Simulation summary

## SnHfPb₂O₆ in #107
AM05 results
remark: doubtful
harmonic mean of the directional hole effective masses: 0.655 m₀

## Na2O in Pnma, +3% uniaxial strain along [100]
PBE results
remark: doubtful
harmonic mean of the directional hole effective masses: 1.105 m₀